Simulation summary

Formula  Space group  Theory  Remark  Enthalpy of formation [eV per atom]
Zr2NiZnGe2  Immm, orthorhombic  DFT-PBEsol  -  -0.73
In3Al2NAs4  R3m, rhombohedral  PBE+D4  doubtful: it includes the strain energy of another functional's geometry  -0.13
RbKSn2O3  R-3m, rhombohedral  MACE-MPA-0 (machine-learned potential)  -  -1.55
BaSrZrTiO6  F-43m, cubic  DFT-PBEsol  -  -3.31